| formula | space group | case | method | remark | result |
|---|---|---|---|---|---|
| RuTi | Pm-3m | interstitial F, under 1 bar each of HF and H2, if no compound forms | r²SCAN | not checked against measurements | log10 of the equilibrium concentration of dissolved F in atoms per host atom at 100 °C -49.7; log10 of the equilibrium concentration of dissolved F in atoms per host atom at 400 °C -29.3; log10 of the equilibrium concentration of dissolved F in atoms per host atom at 800 °C -19.8 |
| 4H-carborundum | - | fluorine–scandium defect pair (F_C–Sc_Si), 4H polytype, charge +1, spin 1/2, on the hexagonal site of C and the quasi-cubic site of Si, about Cs symmetry, nucleus: Si with 4 C at 1.87 to 1.90 Å, 2.92 Å from the atom with the most spin, mean of 2 alike | HSE | the isotropic part lacks core polarization | smallest-magnitude principal value of the ²⁹Si hyperfine tensor -25.9 MHz; middle principal silicon-29 HFC value by magnitude -26.6 MHz; silicon-29 hyperfine interaction along the principal axis of strongest coupling -32.7 MHz |
| reaction AlH(Cp)* → AlH* + (Cp)* on Al/Cu-terminated θ-CuAl2(101) | - | - | rev-vdW-DF2 | this method missed its lab check; DFT didn't follow the whole path | E_a from the adsorbed reactant 0.65 eV |
| hexagonal zirconium boride | P6/mmm | silicon at the boron position (Si_B), chemical-potential range limited by precipitation of the pure elements or by vacancies forming spontaneously, without other compounds as competing phases | optB86b-vdW on r2SCAN geometries | not checked against measurements; may not be converged with the cell's size | solution energy of Si under Zr-rich conditions, relative to bulk Si 0.60 eV; solution energy of Si under B-rich conditions, relative to bulk Si 2.17 eV |
| beta-Si3N4 | P63/m | Os on Si's site, charge +2, spin 1, about Cs symmetry | DD-PBE0 on HSE06 geometries | the ground state is unsure | integrated spin density summed over all N sites 0.87 electrons; integrated spin density summed over all Os sites 1.05 electrons; integrated spin density summed over all Si sites 0.09 electrons |
| a-SiO₂ (free OH areal density 1.4 nm⁻²) | - | one impact of a neutral 25 eV Ne atom, perpendicular impact, aimed 0.34 Å laterally from an O atom lying 0.6 Å beneath the top and 1.46 Å from a Si atom 1.2 Å beneath the top, 0 K slab | r2SCAN molecular dynamics | the total energy wasn't well conserved; one trajectory, not a mean; a learned potential made the glass | maximum recoil energy E_r,max of O slab atoms 16.56 eV; maximum recoil energy E_r,max of Si slab atoms 1.03 eV; maximum recoil energy E_r,max of H slab atoms 0.58 eV |
| a-Ga-Zn-O (cation ratio Ga:Zn = 1:2) | - | O atom (bonded to 2 Ga and 1 Zn; 3.34 Å from the defect) at interstitial H (charge -1; as a hydroxyl; nearest metals Ga at 2.5 Å, Zn at 2.6 Å, Ga at 2.7 Å, Zn at 2.7 Å and Zn at 2.7 Å) | r²SCAN | not checked against measurements; a learned potential made the glass; metals trap two of the electrons, and in HSE06 such forms are almost never as stable as charge +1; without the cell's charged background, about 0.2 eV higher per unit of positive charge; with the core hole its sign may differ | O 1s XPS binding energy shift (initial-state approximation) referenced to the mean of all O sites in the defect-free film -0.19 eV; O 1s binding energy shift in the initial-state approximation, relative to the same atom without the defect -0.05 eV |
| elemental silicon | - | gold–chromium defect pair (Au_Si–Crᵢ), charge -1, spin 2, about Cs symmetry, nucleus: Au with 4 Si at 2.32 to 2.48 Å and 1 Cr at 2.59 Å, part of the defect, 2.59 Å from the atom with the most spin | PBEsol on HSE06 geometries | transition-metal guests' couplings missed their lab check; not a gapped ground state in this method; sensitive to the k-mesh; rough, as it's sensitive to the k-mesh | ¹⁹⁷Au isotropic hyperfine coupling constant 13.8 MHz; ¹⁹⁷Au hyperfine anisotropy parameter (A_∥ − a_iso)/2 -1.20 MHz |
| hexagonal germanium oxide | - | aluminum–fluorine defect pair (Al_Ge–F_O), charge 0, atom: O with 1 Al at 1.70 Å and 1 Ge at 1.72 Å, 1.7 Å from the defect | r²SCAN | - | ground-state partial charge on oxygen from Bader analysis -1.42 e; O Bader charge variation ΔQ with respect to the perfect lattice -0.16 e |
| Si(001)/SiO₂/HfO₂ stack | - | O atom (bonded to 4 Hf at 2.09 to 2.51 Å; 4.2 Å from the defect's centre; 3.6 Å into the amorphous HfO2 from the SiO2/HfO2 interface nearest the channel's upper face) at an O vacancy (charge +2; 4.5 Å into the amorphous HfO2 from the SiO2/HfO2 interface nearest the channel's upper face) in a stack | r2SCAN ΔSCF on HSE06 geometries | atoms' shifts narrowly missed their lab check; one small model of the interface; includes a wider rearrangement of the stack; a final state kept from drawing electrons into an empty level; includes this model's interface dipole | ΔE_B(O 1s) relative to the average inside the defect-free amorphous SiO₂ on the upper channel surface -1.07 eV |
| a-In-Zn-O (cation ratio In:Zn = 2:1) | - | O atom (bonded to 4 In at 2.11 to 2.27 Å), quenched structure 6, no defects | LAK on r2SCAN geometries | such values missed their lab check; a learned potential made the glass | ¹⁷O quadrupole coupling constant (C_Q) 0.75 MHz |
| monoclinic hafnium dioxide | - | lanthanum–niobium defect pair (La_Hf–Nb_Hf), charge -1, spin 1/2, about C1 symmetry, nucleus: O with 1 Nb at 2.04 Å and 2 Hf at 2.07 to 2.12 Å, 2.04 Å from the atom with the most spin | PBEsol on HSE06 geometries | the sign means little, as η is near 1 | ¹⁷O NQCC 1.49 MHz |